{"formula": "MgCaLi2Br4Cl2", "sg": "P1", "case": "+1% uniaxial strain parallel to [010]", "xc": "DFT-r2SCAN", "remark": "without LO-TO splitting", "highest Γ-point phonon frequency [1/cm]": 291}
{"formula": "ordered Sn0.25Si0.75", "sg": "P-3m1", "case": "P = 4.5 GPa", "xc": "DFT-r2SCAN", "remark": "without LO-TO splitting", "highest Γ-point phonon frequency [1/cm]": 502}
{"formula": "SrMgZn2F8", "sg": "Cmmm", "xc": "PET-MAD-S 1.6 (machine-learned potential)", "remark": "without LO-TO splitting", "highest Γ-point phonon frequency [1/cm]": 511}
{"formula": "Hg2CdSTe2", "sg": "P3m1", "xc": "PET-OMat-S (machine-learned potential)", "remark": "without LO-TO splitting", "highest Γ-point phonon frequency [1/cm]": 222}
{"formula": "ThNa2As2", "sg": "P-3m1", "case": "under biaxial strain of +2.4% in the (11-20) plane", "xc": "vdW-DF-cx", "remark": "without LO-TO splitting", "highest Γ-point phonon frequency [1/cm]": 191}
{"formula": "L12 NiPt3", "sg": "Pm-3m", "xc": "DFT-r2SCAN", "remark": "without LO-TO splitting", "highest Γ-point phonon frequency [1/cm]": 201}
{"formula": "GaIn2N2As", "sg": "P3m1", "case": "shear strain of +3% between the [1-100] and [11-20] directions", "xc": "DFT-r2SCAN", "remark": "without LO-TO splitting", "highest Γ-point phonon frequency [1/cm]": 597}
{"formula": "AlIn2ScN4", "sg": "Cmmm", "xc": "DFT-r2SCAN", "remark": "without LO-TO splitting", "highest Γ-point phonon frequency [1/cm]": 668}